r²SCAN predicts that GdSiBO5 (P31) (remark: the magnetic order is undecided) has a largest atomic moment of 6.88 μB, a magnetisation of 0.95 T and a lead of parallel spins over the best other order of 0.0 meV per magnetic atom.